crystal & symmetry & system & theory & remark & result \\
\hline
zincblende boron nitride & - & Mn-for-B substitution, charge -1, spin 5/2, about Td symmetry, nucleus: B with 4 N at 1.56 to 1.57 Å, 3.61 Å from the atom with the most spin, mean of 6 alike & HSE & in a test radical the isotropic part was over 25% off the all-electron value & A(¹¹B) principal value (smallest in magnitude) -0.58 MHz; intermediate-magnitude principal value of the ¹¹B hyperfine tensor -0.59 MHz; boron-11 HFC principal value (largest in magnitude) 1.03 MHz; part of the ¹¹B hyperfine constant a_iso due to core-electron spin polarization 0.00 MHz \\
interstitial hydrogen in amorphous indium tin zinc oxide (In:Sn:Zn = 3:1:2) & - & mean of the values at the individual sites & HSE06 (relaxed in HSE06) + transition-state theory with r2SCAN prefactors & a learned potential made the glass; not checked against measurements; only 5 of 18 sites gave a value; in r2SCAN it would probably ionise first at some sites; a larger cell would probably lower r2SCAN's barrier at most sites & order of magnitude (log10) of the per-second rate of the lowest-barrier hop from H on metal to hydroxyl at 100 °C, charge -1 4.5; order of magnitude (log10) of the per-second rate of the lowest-barrier hop from H on metal to hydroxyl at 250 °C, charge -1 6.9; order of magnitude (log10) of the per-second rate of the lowest-barrier hop from H on metal to hydroxyl at 400 °C, charge -1 8.3 \\
bare (-111) surface of monoclinic HfO2 & - & reaction Hf(NMe2)4 → Hf(NMe2)3* + NMe2* (dissociative adsorption), surface cell area 1.31 nm² & ωB97M-V//r2SCAN+rVV10 & r2SCAN+rVV10 missed its lab check on barriers; a higher saddle may lie on the way; other bonds change too; the saddle covers only a later part of the step; the saddle covers only part of the step & reverse barrier 0.27 eV \\
CH/NiSi2(111) (Si-terminated, Si precoverage 15.6 nm⁻²) & - & 1.15 nm² surface supercell & RPBE//rev-vdW-DF2 & the same calculation in rev-vdW-DF2 missed its lab check on clean surfaces; the surface itself rearranges; an adsorbed state may be short-lived & formation energy w.r.t. CH4(g) + H2(g) 2.47 eV; ΔΔE_ads vs. clean surface (positive = weaker binding) 0.32 eV \\
Ir(111) surface with a 1/4 ML (2×2) oxygen overlayer in fcc hollow sites & - & Br atom (bonded to Ir of the surface) of adsorbed atomic Br, 0.98 nm⁻² coverage & r2SCAN on r2SCAN+rVV10 geometries & - & atoms-in-molecules (AIM) charge on Br in the ground state -0.27 e; Bader charge of Br with the core hole (hole charge included) 0.12 e; adsorbate's uptake of Bader electrons in response to core ionisation (overstates the charge transfer) 0.61 \\
rutile titanium dioxide & P4_2/mnm & Zn-for-Ti substitution, net magnetization 1 μB (q = -1), 0 μB (q = -2) & HISS & one charge is never the lowest (negative U); depends on the cell's size; such values missed their lab check & vertical photoluminescence energy for electron capture at charge -1 1.61 eV \\
Si–H-terminated α-cristobalite SiO2(101) (4.9 Si–H nm⁻²) & - & recoil ejection of Si from the surface, kick along the outward normal to the Si atom, which has 4 Si-O bonds to the surface and lies 2.36 Å below the highest atom, 1.63 nm² cell at 0 K, one trajectory after a recoil of 30.41 eV, the departing fragment being the kicked atoms with any ligands that hung on them, less any that have broken away & r2SCAN molecular dynamics & - & restoring (binding) force on the ejecting fragment at 3.82 fs 13.36 eV/Å; restoring (binding) force on the ejecting fragment at 8.07 fs 4.55 eV/Å; restoring (binding) force on the ejecting fragment at 11.82 fs 6.81 eV/Å; restoring (binding) force on the ejecting fragment at 16.7 fs 7.55 eV/Å; restoring (binding) force on the ejecting fragment at 22.28 fs 6.67 eV/Å; restoring (binding) force on the ejecting fragment at 28.88 fs 6.20 eV/Å \\
A-lanthanum oxide & - & Cu-for-La substitution, charge +1, spin 1/2, about C1 symmetry, nucleus: La with 7 O at 2.29 to 2.70 Å, 2.68 Å from the atom with the most spin & HSE & a lower, rearranged state exists; the isotropic part lacks core polarization & principal ¹³⁹La hyperfine coupling of smallest magnitude -38.3 MHz; middle eigenvalue of the ¹³⁹La hyperfine interaction tensor (ordered by absolute value) -38.4 MHz; lanthanum-139 principal hyperfine constant Azz (largest in magnitude) 44.0 MHz \\
antipolar orthorhombic ZrO2 (space group Pbca) with an anion-site C fraction of 1.56% and a compensating O-site vacancy fraction of 1.56% & - & Zr32CO62 supercell, cell shape and volume relaxed to zero stress & r2SCAN+rVV10 & not checked against measurements & E − E_Pca2_1 -9.2 meV per formula unit \\
wurtzite gallium nitride & P6_3mc & O interstitial, charge -2, C3v symmetry, local vibrational mode: the 3rd highest of 3 found about its light atoms, degenerate, in a phonon gap & r²SCAN & - & KE(defect O)/KE(mode) 0.21; squared amplitude of the normalised mass-weighted eigenvector on one N atom at a distance of 2.36 Å from the defect O 0.20; mode kinetic energy fraction on the top contributor of 3 nearby N atoms 0.12; squared amplitude of the normalised mass-weighted eigenvector on a nearby N atom (2nd largest value among 3 such atoms) 0.11; modal KE fraction (nearby N, 3rd highest value of 3) 0.06; angle of the mode eigenvector to the crystallographic c axis at the defect's oxygen atom 73 degrees \\
reaction NiCl2* + SiH3* → NiCl* + SiH3Cl* on Ni/Si-terminated NiSi(010) (axes b < a < c) & - & - & harmonic transition-state theory on RPBE//rev-vdW-DF2 & a pose with a barely broken bond is lower & log10 of the forward rate constant in s⁻¹ at 200 °C, per site at unit coverages 7.0; log10 of the forward rate constant in s⁻¹ at 300 °C, per site at unit coverages 7.9; log10 of the forward rate constant in s⁻¹ at 400 °C, per site at unit coverages 8.4 \\
Ir in place of one Co atom 0.2 Å below the Al/Co-terminated CoAl(110) surface & - & - & BEEF-vdW on rescaled rev-vdW-DF2 geometries & the same calculation in rev-vdW-DF2 missed its lab check on pure metals & Ir_Co defect formation energy (μ_Ir from solid Ir, μ_Co from ferromagnetic bulk Co) -0.97 eV; E_seg (vs. equivalent site 4.1 Å deep, negative when this site is preferred) -0.37 eV \\
gaseous triplet Ru(SiH2Cl)Cl3(CO)2 & - & - & ωB97X-V & a species has a lower, rearranged form; a species is a high-lying triplet, not what would really form & molecular dipole moment 2.93 D \\
amorphous In-Ga mixed oxide with a molar In-to-Ga ratio of 3:1 & - & O atom (bonded to 4 In; 3.61 Å from the defect) at an O vacancy (charge 0; the missing O was bonded to 3 In and 1 Ga; nearest metals In at 1.7 Å, In at 2.0 Å, Ga at 2.4 Å, In at 2.7 Å and In at 3.6 Å) & r²SCAN & such values missed their lab check; a learned potential made the glass & ¹⁷O quadrupole coupling C_Q (eQV_zz/h) 1.09 MHz; asymmetry parameter of the nuclear quadrupole interaction 0.35 \\
cation-codoped polar orthorhombic HfO2 containing Al (3.12% of cation sites) and P (3.12% of cation sites) & - & stress-free, single Hf30AlPO64 special quasirandom structure, lowest-barrier path found without constraints for polarization reversal in 32 formula units & r²SCAN & not checked against measurements; a more distorted form of the stress-free polar phase is lower & ferroelectric switching barrier 31.1 meV per formula unit \\
gaseous Ni(dmamp) & - & name: (1-dimethylamino-2-methyl-2-propoxo)nickel & binary-encounter-Bethe (BEB) theory on G0W0 levels//ωB97X-D3(BJ) & not checked against measurements & kiz (Maxwellian, Te = 2 eV) 1.2e-15 m³/s; kiz (Maxwellian, Te = 3 eV) 7.2e-15 m³/s; kiz (Maxwellian, Te = 5 eV) 3.9e-14 m³/s; kiz (Maxwellian, Te = 10 eV) 1.9e-13 m³/s \\